First-principles data

Crystal; Symmetry; Theory; Shear modulus [GPa]; Young's modulus [GPa]
Ir6Pt2B8IBr2; P-1, no. 2; GGA-PBEsol; 24; 60